{"compound": "hexagonal close-packed Ar", "method": "rVV10", "structural energy difference ΔE relative to the fcc phase [meV per atom]": -0.01}
{"compound": "hexagonal close-packed Ru", "method": "LDA", "remark": "doubtful: it includes the strain energy of another functional's geometry", "structural energy difference ΔE relative to the fcc phase [meV per atom]": -117.3}
{"compound": "Kr", "space_group": "P63/mmc, No. 194", "method": "SCAN+rVV10", "structural energy difference ΔE relative to the fcc phase [meV per atom]": -0.31}